Simulation summary

tungsten at the Σ7 (321)[-111] symmetric tilt grain boundary in fcc iridium, one segregated atom for every 0.83 nm² of boundary by RPBE (remark: the same calculation in r2SCAN missed its lab check) → E_seg at the most favorable segregation site, relative to a substitutional site in bulk Ir (negative if bound) -0.01 eV